{"compound": "amorphous oxide with a metal composition of In:Ga:Zn = 10:1:1", "system": "In atom (bonded to 6 O; 3.56 Å from the defect) at interstitial H (charge -1; as H on metal; nearest metals In at 1.8 Å, Zn at 2.7 Å, In at 2.9 Å, In at 3.3 Å and Ga at 3.3 Å)", "method": "r2SCAN", "remark": "not checked against measurements; a learned potential made the glass; the structure isn't a minimum in HSE06; usually not the lowest form at this charge; without the cell's charged background, about 0.2 eV higher per unit of positive charge; with the core hole its sign may differ", "initial-state In 1s binding-energy shift (relative to its element's mean in the defect-free film) [eV]": 0.01, "initial-state In 1s binding-energy shift (relative to the same atom without the defect) [eV]": -0.02}
{"compound": "amorphous In-Zn oxide (In:Zn = 2:1)", "system": "In atom (bonded to 5 O; to 6 O without the defect; 2.51 Å from the defect) at an O vacancy (charge +2; the missing O was bonded to 4 In and 1 Zn; nearest metals Zn at 2.3 Å, In at 2.4 Å, In at 2.4 Å, In at 2.5 Å and In at 2.8 Å)", "method": "r2SCAN", "remark": "not checked against measurements; a learned potential made the glass; includes a lasting rearrangement of the glass; without the cell's charged background, about 0.2 eV higher per unit of positive charge; with the core hole its sign may differ", "initial-state In 1s binding-energy shift (relative to its element's mean in the defect-free film) [eV]": 0.17, "initial-state In 1s binding-energy shift (relative to the same atom without the defect) [eV]": 0.03}